Computed values

crystal  space group  case  functional  electron affinity (EA) [eV]
BiTe2Br4  #2  (010) slab, top layer Br, then BiBr, from the bulk band edges  r2SCAN+rVV10  5.66
Bi2Ba3TeO9  #165  (10-10) slab, top layer O, then BaBi, from the bulk band edges  hybrid DFT (HSE06)  1.52
NiZnAgF6  #15  (10-2) slab, top layer F, then 2 F, F, AgZnNi and 2 F, from the bulk band edges  hybrid DFT (HSE06)  6.07
CuAgY2O4  #187  (10-11) slab, top layer half a layer of Y, then O, from the bulk band edges  hybrid DFT (HSE06)  0.38